First-principles data

Crystal; Symmetry; System; Method; Remark; Result
LaPdSb2; P4/nmm; r2SCAN structure; DFT-PBEsol; without dispersion, so weakly bound layers or chains may lie too far apart; "specific Sharvin conductance, (001) plane 0.234 ×10¹⁵ S/m²; specific Sharvin conductance, (100) plane 0.517 ×10¹⁵ S/m²; specific Sharvin conductance, (110) plane 0.503 ×10¹⁵ S/m²; specific Sharvin conductance, (101) plane 0.484 ×10¹⁵ S/m²; specific Sharvin conductance, (111) plane 0.484 ×10¹⁵ S/m²"
gas-phase reaction S(NEt2)2 → S(NHEt)(NEt2) + C2H4; -; -; transition-state theory on PBE0-D3(BJ); not checked against measurements; "log10 k_uni (s⁻¹) in the high-pressure limit at 200 °C -17.3; log10 k_uni (s⁻¹) in the high-pressure limit at 300 °C -11.9; log10 k_uni (s⁻¹) in the high-pressure limit at 400 °C -8.1"
clean Ru(0001); -; "reaction Ru(dmbd)(CO)3 → Ru(dmbd)(CO)2* + CO* (Ru(dmbd)(CO)3 = tricarbonyl(2,3-dimethylbutadiene)ruthenium) at a full inhibitor layer of butylphosphonic acid (bound by BuPO3H2 → PC4H10O3* + ½ H2; 5.7 per nm²), slab cell with a surface area of 1.57 nm²"; optB88-vdW//r²SCAN+rVV10; "not checked against measurements; a surface atom is drawn up, over an unknown barrier; includes a rearrangement of the surface; other bonds change too; the reference layer relaxed to a lower form; the top may be a constrained point on the way into the layer"; transition-state energy referenced to the reactants at infinite separation 4.99 eV
Mo(110) surface with a 1/2 ML (2×1) oxygen overlayer in threefold sites; -; N atom (bonded to 2 C and Hf) of intact adsorbed HfCp(NMe2)3, 0.89 nm⁻² coverage; r²SCAN on r²SCAN+rVV10 geometries; at best metastable, as a reacted form is lower; Q_Bader of N (ground state) -1.26 e
amorphous ZrO₂ film on amorphous Al₂O₃; -; "Zr atom (bonded to 6 O at 1.98 to 2.23 Å; 2.8 Å from the defect's centre; 1.1 Å into the amorphous ZrO2 from the interface) at interstitial H (charge +1; at the interface) in a stack"; HSE06 ΔSCF; "atoms' shifts narrowly missed their lab check; one small model of the interface"; E_B − ⟨E_B⟩ for Zr 3d (average taken inside the amorphous ZrO₂ without the defect) 0.55 eV
gas-phase reaction BMe2(OSiMe3) → BMe2 + OSiMe3; -; -; a collision-limit estimate on ωB97M(2)//PBE0-D3(BJ); not checked against measurements; "upper-bound log10 k(p→∞) at 200 °C, with k in s⁻¹ -49.6; upper-bound log10 k(p→∞) at 300 °C, with k in s⁻¹ -37.5; upper-bound log10 k(p→∞) at 400 °C, with k in s⁻¹ -28.9"
non-crystalline In–Ga–Zn oxide with [In]:[Ga]:[Zn] = 1:3:2; -; O atom (neighbours Ga at 1.88 Å (which has 4 O), Ga at 1.93 Å (5 O), Zn at 1.93 Å (4 O)), melt-quench model no. 1, without defects, 1 eV smearing, energy calibration from the experimental ZnO peak position; r²SCAN with a full core hole; "not checked against measurements; a learned potential made the glass"; height of the only peak in the O K-edge absorption cross-section 1.45 Mb
Ti₂N; P4₂/mnm; vacancy-assisted germanium migration, substituting for Ti, as a complex with a vacant Ti site; RPBE on r²SCAN geometries; the same calculation in r2SCAN missed its lab check; activation energy of diffusion at a fixed vacancy concentration 1.37 eV
Cl atom loss from gaseous GaFCl to form GaF; -; -; CCSD(T)//ωB97X-D3(BJ); not checked against measurements; bond strength (BDE, 0 K) 1.79 eV
single Sn_Si defect 1.9 Å beneath the Si-terminated NbSi₂(101̄2) surface; -; -; BEEF-vdW on rescaled rev-vdW-DF2 geometries; the same calculation in rev-vdW-DF2 missed its lab check on pure metals; "substitution energy referenced to solid α-Sn and solid Si 1.74 eV; impurity segregation energy, E(this site) − E(same site type 4.1 Å deep) 0.09 eV"
HfZrO₄; Pc; hydrogen in an interstitial position (Hᵢ), polar orthorhombic phase, Hf and Zr in alternate (001) planes, charge 0, spin 1/2, about C1 symmetry, nucleus: Zr with 7 O at 2.03 to 2.29 Å, 3.55 Å from the atom with the most spin; hybrid DFT (HSE06); "not checked against measurements; this charge is never the stable one"; "e²qQ/h (⁹¹Zr) 21.1 MHz; EFG asymmetry parameter η 0.75"
non-crystalline In–Ga–Zn oxide with [In]:[Ga]:[Zn] = 1:1:2; -; "In atom (with a share of the trapped electrons; neighbours O at 2.12, 2.16, 2.19 and 2.48 Å; nearest metal Zn at 2.58 Å; 1.81 Å from the defect) at an O vacancy (charge 0; the missing O was bonded to 3 In and 1 Zn; nearest metals In at 1.8 Å, Zn at 1.8 Å, In at 2.2 Å, In at 2.9 Å and Zn at 3.7 Å)"; HSE06 on r²SCAN geometries; "such values missed their lab check, which had only other elements; a learned potential made the glass"; "¹¹⁵In quadrupolar coupling constant C_Q -335 MHz; EFG asymmetry parameter η 0.09"
aqueous-phase ligand exchange between [Hf(HO₂)(OH)₃(H₂O)₂] and H₂O₂ yielding [Hf(HO₂)₂(OH)₂(H₂O)₂] + H₂O; -; ligand, in any protonation state: peroxide; LC-ωPBE-D3(BJ)/SMD//B3LYP-D4 with no outer waters; not checked against measurements, and ωB97M-V/SMD's mean absolute error on binding constants is 8.1 log units; decadic logarithm of K_eq at 25 °C -1.0
the aqueous cleavage of the Si-Si bond of SiH2(SiH3)-SiH3 (a cluster model of silicon) by HF2⁻; -; 3 further explicit waters, etchant at 1 mol/L, an alternative to the lowest path found, associative path; PBE0-D3(BJ)/SMD//B3LYP-D4; this method missed its lab check; ΔG‡ at 25 °C (maximum rise in G from the reactants or any prior minimum) 117.2 kJ mol⁻¹
low-density a-InGaZnO₄ (ρ = 5.24 g/cm³); -; "O atom (of a hydroxyl; neighbours Ga at 1.89 Å (which has 4 O), In at 2.31 Å (4 O); H at 0.975 Å; 0.97 Å from the defect) at interstitial H (charge -1; as a hydroxyl; nearest metals Ga at 2.5 Å, In at 2.8 Å, Zn at 3.1 Å, Ga at 3.2 Å and Zn at 5.4 Å)"; HSE06 on r²SCAN geometries; "such values missed their lab check; a learned potential made the glass; it may ionize in a larger cell; metals trap two of the electrons, and in HSE06 such forms are almost never as stable as charge +1; includes a lasting rearrangement of the glass"; "oxygen-17 quadrupolar coupling C_Q -6.54 MHz; EFG asymmetry parameter η 0.69"
2×1-reconstructed Si(001) with a single atomic layer of Ge at the surface, otherwise H-saturated; -; "reaction SiHCl* → Si* + HCl(g) (elimination from an adsorbed fragment; the group's Cl leaves with one of its own H atoms) bridging the two atoms of one dimer (Ge and Ge), lateral cell area of 2.36 nm²"; transition-state theory on r²SCAN+rVV10; not checked against measurements; "log10(k/s⁻¹) at 400 °C -5.3; log10(k/s⁻¹) at 600 °C -0.9; log10(k/s⁻¹) at 800 °C 1.8; log10(k/s⁻¹) at 1000 °C 3.7"
reaction SiFN(CH₃)₂(a) → SiN(CH₃)₂(a) + F(a) on IrSi(011), Si termination, b < a < c axis convention; -; -; harmonic transition-state theory on rev-vdW-DF2; this method missed its lab check on barriers; "log10 k_fwd (s⁻¹) at 200 °C 4.3; log10 k_fwd (s⁻¹) at 300 °C 6.0; log10 k_fwd (s⁻¹) at 400 °C 7.2; lg(k_rev/s⁻¹) at 300 °C, site-normalised, unit coverages 9.0"
CH3CHCH2 adsorbed on Ir(111); -; -; detailed balance with unit sticking on r²SCAN+rVV10//rev-vdW-DF2; the same calculation in rev-vdW-DF2 missed its lab check on binding energies; "log₁₀ of the desorption rate coefficient in s⁻¹ at 200 °C 1.2; log₁₀ of the desorption rate coefficient in s⁻¹ at 300 °C 4.1; log₁₀ of the desorption rate coefficient in s⁻¹ at 400 °C 6.0"
CH₂C(O)NC_ads on nickel (111); -; -; rev-vdW-DF2; -; length of the C–O bond in the adsorbed state 1.29 Å
the first transition state in the aqueous cleavage of the Si-O bond of Si(CH2NH2)(OH)2-OSiH3 (a cluster model of a low-k film or a silane's monolayer) by OH⁻; -; "3 further explicit waters, etchant at 1 mol/L, associative path; at this point: Si-O forms and H transfer"; ωB97M-V/SMD//B3LYP-D4; -; "Si-O Wiberg bond order (bond to the leaving group) 0.63; IAO partial charge of the central Si 1.78 e; net atomic charge of the leaving O from IAO population analysis -1.03 e; Wiberg index for the partially formed Si-O bond 0.22"
bare Cu(111); -; pyrrole adsorbed, 0.88 nm² cell; rev-vdW-DF2//r²SCAN+rVV10; this method missed its lab check on desorption; non-dissociative adsorption energy (negative if bound) -0.64 eV
InAs; -; iron-for-indium substitution (FeIn), neutral defect with 5 unpaired electrons; DFT (r2SCAN); -; off-centre shift of iron relative to the lattice site 0.00 Å
a free-standing (010) film of 6 cation layers cut from monoclinic (P21/c) HfO2; -; 2×1 cell, bare; r²SCAN+rVV10; "not checked against measurements; the k-mesh can miss a band edge"; "ionization energy averaged over both surfaces 8.35 eV; electron affinity averaged over both surfaces 3.96 eV; calculated E_gap (counting any surface states) 4.39 eV"
Mo₂N; I4₁/amd; nickel-for-molybdenum substitution (NiMo), element-rich limits at μ_i = μ_i(pure element) or where a vacancy formation energy reaches zero, other compounds neglected; PBEsol on r²SCAN geometries; "not checked against measurements; the host's order may not be its lowest; the perfect host can distort, which makes this less sure; may not be converged with the cell's size"; "solution energy of Ni under Mo-rich conditions, relative to bulk Ni 0.11 eV; solution energy of Ni under N-rich conditions, relative to bulk Ni -0.18 eV"